We ran HSE on C on N's site next to Si on Al's site in wurtzite AlN (P63mc) (charge +1, spin 1/2, about Cs symmetry, nucleus: Al with 3 N at 1.87 to 1.91 Å and 1 C at 1.99 Å, 1.99 Å from the atom with the most spin, mean of 2 alike) (remark: the isotropic part lacks core polarization) and found that its isotropic ²⁷Al hyperfine coupling a is -16.9 MHz and its axial ²⁷Al hyperfine coupling b (A∥ = a + 2b) is 3.53 MHz.

When a Ga atom (neighbours O at 1.83, 1.88 and 1.94 Å; H at 1.56 Å; nearest metal Zn at 3.02 Å; 1.56 Å from the defect) at an O vacancy with one H 2.7 Å away (charge -1; as H on metal; the missing O was bonded to 1 Ga and 2 Zn; the metals nearest to the vacant site are Ga at 1.4 Å, Zn at 1.8 Å, Ga at 2.9 Å, Zn at 3.4 Å and Ga at 3.7 Å) in a-InGaZnO₄ at a low density of 5.53 g/cm³ is calculated with r²SCAN (remark: not checked against measurements; a learned potential made the glass; metals trap two of the electrons, and in HSE06 such forms are almost never as stable as charge +1; without the cell's charged background, about 0.2 eV higher per unit of positive charge; with the core hole its sign may differ), the initial-state Ga 1s binding-energy shift (relative to its element's mean in the defect-free film) is 0.03 eV and the initial-state Ga 1s binding-energy shift (relative to the same atom without the defect) is -0.20 eV.

When a surface O atom (bonded to H and Zn, and to Al of the adsorbate; donating an H bond to O; level with the adsorbate-free surface's top heavy atom) beside the adsorbed product of the step O-H* + AlMe2(OiPr) → O-AlMe(OiPr)* + CH4 on hydroxylated hexagonal (wurtzite) ZnO(101̄0) with terminal OH at 3.0, bridging OH at 3.0 and H₂O at 3.0 per nm² (areal coverage of 0.75 per square nanometer) is calculated with PBEsol ΔSCF on r2SCAN+rVV10 geometries (remark: its lab check passed, but had no case like this; the product may have lower forms), the core-level O 1s binding energy (from the vacuum level of the adsorbate-free surface, calibrated to one measured line) is 536.19 eV and the core-level O 1s binding-energy shift (relative to the substrate's own line) is 1.14 eV.

We ran r2SCAN ΔSCF on a random atom in amorphous Ga-Zn oxide (Ga:Zn = 5:1) (defect-free) (remark: not checked against measurements; a learned potential made the glass) and found that its core-level O 1s binding-energy shift (relative to its element's mean in the defect-free film, mean over the 6 sites where it's bonded to 3 Ga and 1 Zn) is 0.15 eV, its core-level Zn 2p binding-energy shift (relative to its element's mean in the defect-free film, mean over 16 sites) is -0.06 eV, its core-level Zn 2p binding-energy shift (relative to its element's mean in the defect-free film, lowest of 16 sites) is -0.54 eV, its core-level Zn 2p binding-energy shift (relative to its element's mean in the defect-free film, highest of 16 sites) is 0.34 eV, its scatter (1σ) of the core-level Zn 2p binding-energy shift (over 16 sites) is 0.24 eV and its core-level Zn 2p binding-energy shift (relative to its element's mean in the defect-free film, mean over the 11 sites where it's bonded to 4 O) is -0.06 eV.

We ran B2GP-PLYP-D3(BJ)//ωB97X-D3(BJ) on gaseous CuCl(C2H4) (name: chloro(ethylene)copper) (remark: not checked against measurements; this method's vertical and adiabatic electronic energies are in an impossible order, so at least one is poor) and found that its vertical ionization energy is 9.53 eV.

When Cu at an interstitial site in alpha-aluminum(III) oxide (spin state with total moment 2 μB for defect charge +3 and 1 μB for defect charge +2) is calculated with DD-r2SCAN, the transition level above valence band (+3/+2) is 1.69 eV and the transition level below conduction band (+3/+2) is 8.46 eV.

We ran HISS on a trivalent silicon center bonded to one Si and two O atoms near the interface in SiO₂-covered Si₀.₇₅Ge₀.₂₅(110) strained to match Si (1.4 Å into the amorphous SiO2 from interface 1, total charge 0, reaction: Si-Cl + H2O → Si-OH + HCl) (remark: one path at one site in one model; a higher saddle may be missing; not checked against measurements) and found that its forward barrier is 1.15 eV and its reverse barrier is 1.16 eV.

We ran HISS on an O vacancy with 2 of its neighboring O swapped for 2 N, near the a-HfO₂/a-In₂O₃ interface (1.3 Å into the a-In₂O₃ from interface 1) (remark: one site in one model; the defect moves or rebonds away from this site; an unsure charge correction; the same calculation in HSE06 missed its lab check) and found that its transition level above valence band of amorphous In2O3 (+6/+5) is 1.95 eV.

We ran DD-PBE0 on HSE06 geometries on Cu at an interstitial site next to a Sn substitutional on Si in alpha-quartz silicon(IV) oxide (charge +2, spin 1/2, about C1 symmetry, nucleus: O with 2 Si at 1.65 to 1.67 Å and 1 Cu at 2.22 Å, 2.22 Å from the atom with the most spin) and found that its isotropic ¹⁷O hyperfine coupling a is -19.3 MHz, its axial ¹⁷O hyperfine coupling b (A∥ = a + 2b) is -5.02 MHz and its net spin on the atom (in its Voronoi cell) is 0.022 electrons.

When polar orthorhombic (Pca21) HfO2 with Y on 12.5% of the cation sites and compensating vacancies on 3.12% of the O sites ((001) film at +2% biaxial strain, one quasi-random Hf28Y4O62 cell) is calculated with r2SCAN+rVV10, the effective coordination number of Y is 6.7, the mean bond length of Y is 2.303 Å, the effective coordination number of Hf is 6.4, the mean bond length of Hf is 2.134 Å, the effective coordination number of O is 3.3 and the mean bond length of O is 2.148 Å.

We ran HSE06 ΔSCF on r2SCAN+rVV10 geometries on a C atom (bonded to H, N and 2 C; one of 2 alike) of intact adsorbed SiH3(NiPr2) on pristine GaN (101̄0) facet (areal coverage of 1.01 per square nanometer) (remark: not checked against measurements; at best metastable, as a reacted form is lower) and found that its core-level C 1s binding-energy shift (relative to C bonded to H, N and 2 C in gaseous SiH3(NiPr2)) is -0.03 eV.

When a C substitutional on O in monoclinic zirconium(IV) oxide (P2₁/c) (on O bonded to 3 Zr at 2.09 Å on average, magnetization 1 μB per cell at charge +5 and 0 μB per cell at charge +4, not the lowest-energy form at charge +4) is calculated with r2SCAN + one-dimensional multiphonon theory with HSE06 coupling (remark: it has rearranged away from the named sites; one charge is never the lowest (negative U); other routes probably dominate; such values missed their lab check badly, and real capture can be far faster), the direct multiphonon capture cross-section at 300 K (electron capture at charge +5) is 3.9e-15 cm².